Crystal	System	Method	Remark	Energy of mixing from Sc2Te3 and Sb2Te3 as such sheets [meV/atom]
ScSb3Te6	sheet	DFT-PBE	doubtful: the cell and its end members may not have kept one structure	-2.103